DFT results

scalar-relativistic PBE0 gives a neutral O atom interacting with a neutral I atom in vacuum (lowest state found, referenced to the free atoms) (remark: not checked against measurements) an interaction energy at a separation of 0.2 Å of 7801.4 eV, an interaction energy at a separation of 0.25 Å of 4808.8 eV, an interaction energy at a separation of 0.3 Å of 3168.6 eV, an interaction energy at a separation of 0.35 Å of 2208.1 eV, an interaction energy at a separation of 0.4 Å of 1591.0 eV and an interaction energy at a separation of 0.45 Å of 1160.4 eV.